Computed values

According to LDA, MoSi2-type FeAl2 (space group I4/mmm) has a calculated band gap of 0.00 eV.